Calculated properties

When solid SbBr3 (molecular crystal, space group Pnma, 4 formula units per primitive cell) is calculated with rev-vdW-DF2 (remark: the crystal's vibrations may need more k-points), the wavenumber of the softest optical mode at Γ is 22 cm⁻¹.